Simulation summary

r2SCAN meta-GGA run on cubic calcium niobium oxide (Ca6NbO8) [Fm-3m], neutral oxygen monovacancy (5-fold site), 30-atom simulation cell finished: maximum atomic displacement in the host lattice = 0.111 Å
rVV10 run on monoclinic C1 Ge1 [P2/m], neutral germanium monovacancy (site 2 of 2), 32-atom simulation cell (remark: doubtful: the cell, or its vacuum, may be too small for this result) finished: maximum atomic displacement in the host lattice = 0.894 Å